| compound | symmetry | theory | remark | formation energy per atom [eV/atom] |
|---|---|---|---|---|
| AlCu6Zn5 | #65 | r²SCAN | - | -0.14 |
| Cd8La2LiZn | #25 | vdW-DF2 | doubtful: it includes the strain energy of another functional's geometry | -0.22 |
| Al3Cu2Sr4 | #12 | PET-OMat-S (machine-learned potential) | - | -0.14 |
| N6NbTi2Zr3 | #156 | PET-MAD-S 1.6 (machine-learned potential) | - | -1.81 |